H_i in the interfacial region of Si$_{4}$O$_{5}$N$_{2}$ on Si(001), amorphous Si$_{4}$O$_{5}$N$_{2}$ layer, 0.5 Å away from interface 1, bonded to 1 silicon atom(s) when the charge is +1 and 1 when it is -1 | HSE06 (remark: one site in one model; one charge is only metastable; includes a wider rearrangement of the stack; a lower state of another sort isn't counted; the H stays a proton, with its electrons on the stack's own atoms; not converged with the cell's size; this method missed its lab check; includes rebonding) | offset ΔQ of the potential energy minima in the configuration coordinate diagram, 0/-1: 12.7 amu^½ Å
gaseous acac, name: the neutral radical of the acetylacetonato ligand | CCSD(T)//ωB97X-D3(BJ) | adiabatic electron affinity: 2.75 eV
gaseous iPr-amd⁺, rearranged, cation of: the neutral radical of the N,N'-diisopropylacetamidinato ligand | ωB97M-V//ωB97X-D3(BJ) | ground-state multiplicity: 1
bcc Mo(110) with a single C adatom per supercell, 112 Å² surface supercell | LAK + Boltzmann transport (remark: the same calculation in r2SCAN missed its lab check) | 1 − p, with p the Fuchs specularity parameter (0 for specular reflection): 0.384 | dρ/d(1/t) per surface in the thick-film limit, averaged over transport directions: 4.19 μΩ cm nm | surface-scattering contribution to the resistivity–thickness product per surface, thick-film limit, current along [001]: 5.31 μΩ cm nm | surface-scattering contribution to the resistivity–thickness product per surface, thick-film limit, current along [1-10]: 3.06 μΩ cm nm | diffuse scattering cross section per defect: 32.7 Å² | surface-defect resistivity increase times thickness, referred to the clean surface, per 1 nm⁻² of defects: 3.56 μΩ cm nm
bare Rh(111), Cl atom (bonded to Nb) of intact adsorbed NbCl5, coverage 1.01 per nm² | r2SCAN ΔSCF on r2SCAN+rVV10 geometries (remark: not checked against measurements; at best metastable, as a reacted form is lower; a charge-transfer final state, so the main line may lie higher) | core-level shift (CLS) of Cl 2p3/2, after addition of the surface's pre-adsorption work function, with respect to Cl bonded to Nb and 2.27 Å from its heavy neighbour in the free NbCl$_{5}$ molecule: -3.49 eV | final-state (screening) part of the Cl 2p3/2 shift (relative to Cl bonded to Nb in gaseous NbCl5, 2.27 Å from its heavy neighbour, after adding the adsorbate-free surface's work function): -1.96 eV
non-crystalline InGaZnO$_{4}$, O atom (neighbours Ga at 1.81 Å (which has 4 O), Ga at 1.94 Å (5 O), In at 2.07 Å (5 O)), quenched structure 6, no defects | HSE06 ΔSCF on r2SCAN geometries (remark: not checked against measurements; a learned potential made the glass) | O 1s BE shift vs. mean O BE of the defect-free film: 0.34 eV
gas-phase dissociative ionization e⁻ + SnMeI → SnI + CH3⁺ + 2 e⁻ | B2GP-PLYP-D3(BJ)//ωB97X-D3(BJ) (remark: not checked against measurements) | thermodynamic energy threshold E$_{thr}$ at 0 K: 12.03 eV
a-HfO$_{2}$ with an OH site density of 6.7 sites/nm², reaction O-H* + HfCp(NMe2)3 → O-Hf(C5H5)(NMe2)2* + HNMe2 (HfCp(NMe2)3 = (cyclopentadienyl)tris(dimethylamido)hafnium) at a full inhibitor layer of hexafluoroacetylacetone (enol) (bound by Hhfac + OH* → C5HO2F6* + H2O; 2.5 per nm²), less one molecule per cell,, 1.19 nm² of surface per supercell | HSE06-D3(BJ)//r2SCAN+rVV10 (remark: not checked against measurements; from a constrained structure, not a true saddle; one patch of a glass that a learned potential made; the reference layer relaxed to a lower form) | E$_{TS}$ − E(separated reactants): 0.14 eV | ΔE‡ (from the adsorbed state): 1.14 eV | inhibitor-induced shift in transition-state energy (inhibited minus uninhibited surface, each at its best site): 1.89 eV
gas-phase dissociation Ta(iPr)Cl4 → Ta(iPr)Cl3 + Cl | B2GP-PLYP-D3(BJ)//ωB97X-D3(BJ) (remark: not checked against measurements) | bond dissociation energy D_0: 3.94 eV
H2O adsorbed on bare Cu(100), coverage 0.99 per nm², intact | rev-vdW-DF2 (remark: the same calculation in r2SCAN+rVV10 missed its lab check) | ΔE$_{ads}$ (negative means binding): -0.36 eV
interstitially dissolved N in the subsurface region of NiAl(110) terminated by Al and Ni, 1.4 N atoms/nm², lowest-energy site within 2.15 Å below the surface | BEEF-vdW on rescaled rev-vdW-DF2 geometries (remark: the same calculation in rev-vdW-DF2 missed its lab check on pure metals) | nitrogen absorption energy (gas reference: NH$_{3}$ minus 3/2 H$_{2}$, negative for exothermic uptake): 1.72 eV | energy relative to adsorbed N: 0.97 eV
gas-phase reaction HfI4 + H2O → HfI3(OH) + HI | ωB97M-V//PBE0-D3(BJ) (remark: not checked against measurements; the barrier from the reactants' complex may be much higher) | ΔH‡ (298 K), one step, relative to separated reactants: 16.3 kJ mol⁻¹ | single-step activation free energy from separated reactants at 298 K and 1 bar: 55 kJ mol⁻¹ | single-step activation free energy from separated reactants at 500 K and 1 bar: 82 kJ mol⁻¹ | single-step activation free energy from separated reactants at 700 K and 1 bar: 108 kJ mol⁻¹
c-In$_{2}$O$_{3}$, Se substituting for O, most stable geometry for each charge state | HSE06 (remark: not checked against measurements) | defect level E(+2/0) − E$_{v}$, hydrostatic strain with ΔV/V₀ = -1.5%: 1.689 eV | defect level E(+2/0) − E$_{v}$, hydrostatic strain with ΔV/V₀ = +1.5%: 1.692 eV | thermodynamic transition level +2/0 above the valence band edge for -2% biaxial strain on (001), in the most stable defect orientation: 1.757 eV | thermodynamic transition level +2/0 above the valence band edge for +2% biaxial strain on (001), in the most stable defect orientation: 1.715 eV | defect level E(+2/0) − E$_{v}$ in the most stable orientation, uniaxially stressed along [110] to -1% strain: 1.697 eV | defect level E(+2/0) − E$_{v}$ in the most stable orientation, uniaxially stressed along [110] to +1% strain: 1.682 eV
MgO (Fm-3m), Cl migration by the vacancy mechanism, path: the lowest for long-range travel, on O's site, paired with a vacancy of O, charge +1 | HSE06 (remark: a rival form or path lies close; not checked against measurements) | ΔV$_{m}$ (> 0 if the migration barrier rises under compression): 11.0 Å^3 | strain derivative of the migration barrier for biaxial strain in the (001) plane (tensile positive), minimum over orientations: -229 meV/% | highest slope of migration energy vs. tensile biaxial strain in the (001) plane among hop orientations: -119 meV/% | lower limit over orientations of the slope of hopping barrier versus tensile strain, uniaxial loading along [110]: -160 meV/% | largest (most positive) strain coefficient of the migration energy among orientations, under uniaxial tension along [110]: -42 meV/%
BN (F-43m, No. 216), As interstitial, net charge +3 per defect, number density 1 x 10^20/cm^3, scattering by free charge carriers excluded | r2SCAN + T-matrix and Boltzmann transport (remark: this method missed its lab check on dopants that give free carriers; the defect's scattering is probably a little low) | reduction in lattice thermal conductivity at 300 K: 73 % | thermal resistivity increment ΔW (300 K): 3.3 m K/kW
bare TiN(100), reaction HfI4 → HfI3* + I*, 1.16 nm² cell | RPBE//r2SCAN+rVV10 (remark: not checked against measurements) | ΔE, separated reactants → adsorbed products: -0.40 eV
substitutional Ti at a lattice site 2.3 Å below the stepped Ru(10-15) surface | RPBE on rescaled rev-vdW-DF2 geometries (remark: the same calculation in rev-vdW-DF2 missed its lab check on pure metals) | formation energy of substitutional Ti on the Ru site (referenced to the elemental solids): -1.52 eV | solute segregation energy (zero at the corresponding site 3.9 Å deep, negative where this site is more stable): -0.35 eV
bare Al(111) following hydrogen adsorption, 29.0 × 10¹⁴ cm⁻² H added, periodic surface cell, 0.83 nm² in area | r2SCAN+rVV10 (remark: a rebuilt layer, which a real surface needn't reach) | broken back-bond count per simulation cell: 39
polar orthorhombic (Pca21) HfO$_{2}$ with Mg on 3.12% of the cation sites and compensating vacancies on 1.56% of the O sites, (111) film, -2% biaxial strain, Hf$_{31}$MgO$_{63}$ SQS cell, single domain, axis 1 = long axis, axis 3 ∥ P (fluorite reference) | LDA (remark: not checked against measurements) | elastic tensor component C$_{11}$: 451 GPa | elastic tensor component C$_{22}$: 420 GPa | elastic tensor component C$_{33}$: 401 GPa | elastic tensor component C$_{23}$: 148 GPa | elastic tensor component C$_{13}$: 153 GPa | elastic tensor component C$_{12}$: 192 GPa
hydroxylated α-cristobalite SiO$_{2}$(101) (single silanols, 4.9 OH/nm²), surface O atom (bonded to Si; accepting an H bond from N, accepting an H bond from O; level with the adsorbate-free surface's top heavy atom) beside reacted Zr(NEtMe)4 (turned into C12H34N4Zr (with H2 from the slab, on O)), surface coverage 0.61 nm⁻² | r2SCAN+rVV10 (remark: other products may be lower) | O–Si bond length: 1.57 Å | d(H···A) of the H-bond accepted from O: 1.71 Å | d(H···A) of the H-bond accepted from N: 1.70 Å
gaseous Mn(O2CH)2⁺, cation of: bis(formato)manganese | ωB97M-V//ωB97X-D3(BJ) | ground-state multiplicity: 5
HfO$_{2}$ in the monoclinic P21/c phase, Sc substituting on 3.12% of cation sites and H on 1.56% of anion sites, zero external stress, random alloy modelled by one Hf$_{31}$ScO$_{63}$H SQS | PBEsol (remark: not checked against measurements) | orientationally averaged ε$_{∞}$: 4.95
H interstitial in an amorphous In-Ga mixed oxide (In:Ga = 1:2 by moles of metal), S5 (180-atom structural model) | DD-PBE0 + transition-state theory with r2SCAN prefactors (remark: a learned potential made the glass; the activation energy is too high, to judge by measurements) | base-10 logarithm of the defect diffusivity in cm²/s at 100 °C, Fermi energy at the conduction band edge, with trapping at charge -1: -19.0 | base-10 logarithm of the defect diffusivity in cm²/s at 200 °C, Fermi energy at the conduction band edge, with trapping at charge -1: -15.2 | base-10 logarithm of the defect diffusivity in cm²/s at 300 °C, Fermi energy at the conduction band edge, with trapping at charge -1: -12.7 | base-10 logarithm of the defect diffusivity in cm²/s at 400 °C, Fermi energy at the conduction band edge, with trapping at charge -1: -10.9
isolated C⁰–Fe⁰ atom pair, lowest potential curve found, separated-atom asymptote set to zero | scalar-relativistic MP2 (remark: not checked against measurements; far from CCSD(T), as second order isn't enough) | E$_{int}$ at R = 0.9 Å: 23.34 eV | E$_{int}$ at R = 1 Å: 10.33 eV | E$_{int}$ at R = 1.1 Å: 2.863 eV | E$_{int}$ at R = 1.2 Å: -1.482 eV | E$_{int}$ at R = 1.3 Å: -4.440 eV | E$_{int}$ at R = 1.4 Å: -7.746 eV
amorphous indium gallium zinc oxide with an atomic ratio of In:Ga:Zn = 4:2:3, O atom (bonded to 1 In, 1 Ga and 2 Zn; 3.69 Å from the defect) at an O vacancy (charge 0; the missing O was bonded to 3 In and 1 Zn; nearest metals In at 1.9 Å, In at 2.2 Å, Zn at 2.3 Å, In at 2.3 Å and Zn at 3.2 Å) | r2SCAN (remark: such values missed their lab check; a learned potential made the glass; it may ionize in a larger cell) | ¹⁷O NMR quadrupolar coupling parameter C_Q: -2.15 MHz | electric field gradient asymmetry parameter: 0.78
Th segregant at the coincidence interface between Ir(111) and β-Si$_{3}$N$_{4}$(0001), Ir-site substitutional solute 0.3 Å off the interface plane, 1 solute per 1.60 nm², 25:3 surface-cell ratio, 30° in-plane rotation, Si$_{3}$N$_{4}$ under 3.2% and 3.2% strain | r2SCAN (remark: not checked against measurements; an idealized interface, with no sites tried inside the Si3N4) | solute segregation energy, referenced to a substitutional site in bulk Ir (negative values favour segregation): -4.60 eV
β-Si3N4 (P63/m), Mn on Si's site, charge -2, 5 unpaired electrons, no free-carrier scattering, averaged over directions | PBEsol (partly with r2SCAN force constants) + T-matrix and Boltzmann transport (remark: the same calculation in r2SCAN missed its lab check on dopants that give free carriers; the defect's scattering is probably a little low; leaves out scattering by the defect's spin or reorientation; may not be converged in the phonon mesh; this method makes the pure crystal's conductivity far too high; a defect's relative effect may be much too large) | critical defect density n$_{c}$ for a 10% loss of lattice thermal conductivity (LTC) at 300 K: 3.2e+18 per cm³ | critical defect density n$_{c}$ for a 50% loss of lattice thermal conductivity (LTC) at 300 K: 4.8e+19 per cm³
isolated K⁰–Ta⁰ atom pair, lowest-lying state found, taken as positive with the positive pole at Ta | scalar-relativistic r2SCAN | μ(R = 2.2 Å): -6.22 D | μ(R = 2.4 Å): -6.33 D | μ(R = 2.6 Å): -6.59 D | μ(R = 2.8 Å): -6.96 D
amorphous indium gallium zinc oxide with an atomic ratio of In:Ga:Zn = 4:1:1, O atom (bonded to 2 In and 2 Zn; 3.40 Å from the defect) at an O vacancy (charge 0; the missing O was bonded to 3 In and 1 Ga; nearest metals Ga at 1.5 Å, In at 1.8 Å, In at 2.3 Å, In at 2.8 Å and In at 3.8 Å) | HSE06 on r2SCAN geometries (remark: such values missed their lab check; a learned potential made the glass) | ¹⁷O NMR quadrupolar coupling parameter C_Q: 2.57 MHz
gas-phase reaction SnH3(OMe) → SnH2(OMe) + H | a collision-limit estimate on ωB97M(2)//PBE0-D3(BJ) (remark: not checked against measurements) | common logarithm of an upper bound on the high-pressure-limit rate constant in s⁻¹ at 200 °C: -17.4 | common logarithm of an upper bound on the high-pressure-limit rate constant in s⁻¹ at 300 °C: -11.4 | common logarithm of an upper bound on the high-pressure-limit rate constant in s⁻¹ at 400 °C: -7.2
gaseous ReCl3, name: rhenium trichloride | B2GP-PLYP-D3(BJ)//ωB97X-D3(BJ) (remark: not checked against measurements) | ionization energy without geometry relaxation: 8.75 eV | adiabatic ionization energy (AIE): 8.13 eV | EA_vert: 2.51 eV
monoclinic (P21/c) HfO2 with Y on 6.25% of the cation sites and Ta on 6.25% of the cation sites, clamped to the polar phase's (001) plane at -2% biaxial strain, in its own lowest orientation, one quasi-random Hf28Y2Ta2O64 cell | PBEsol (remark: not checked against measurements) | mean static dielectric constant at fixed strain: 17.9 | out-of-plane static permittivity at fixed strain, long axis along the film normal and twofold axis in plane: 15.2 | orientationally averaged ε$_{∞}$: 5.02 | lowest principal clamped static permittivity ε^S: 14.9 | ε$_{2}$^S (static, ε$_{1}$^S ≤ ε$_{2}$^S ≤ ε$_{3}$^S, principal values): 18.8 | ε$_{max}$^S (static, largest principal value): 19.9